| compound | symmetry | case | theory | specific surface energy [J/m2] |
|---|---|---|---|---|
| Ge3C | P3m1 | (11-20) surface, 7.1 Å film | PET-OMat-S (machine-learned potential) | 0.33 |
| Ga5AsSb4 | I-4m2 | (100) surface, 8.7 Å film | PBE | 0.45 |
| tetragonal ordered SrZr$_{0.5}$Ti$_{0.5}$O$_{3}$(100) slab | I4/m | 11.4 Å film | PBE | 0.93 |
| marcasite-type CuSe$_{2}$(100) slab | - | 5.0 Å film | LDA | 0.65 |